Formula  System  Functional  Remark  Net s spin on the atom (in its PAW sphere) [electrons]  Net p spin on the atom (in its PAW sphere) [electrons]  Net d spin on the atom (in its PAW sphere) [electrons]
InGaZnO4 in a low-density amorphous state at 5.53 g/cm³  In atom (neighbours O at 2.01, 2.06, 2.07 and 2.13 Å; nearest metal In at 3.18 Å; 3.41 Å from the defect) at an O vacancy (charge +1; the missing O was bonded to 1 In, 1 Ga and 1 Zn; nearest metals In at 2.3 Å, Zn at 2.3 Å, Ga at 2.6 Å, Zn at 3.2 Å and Zn at 3.4 Å)  r2SCAN  a learned potential made the glass; it may ionize in a larger cell  0.004  0.000  -0.001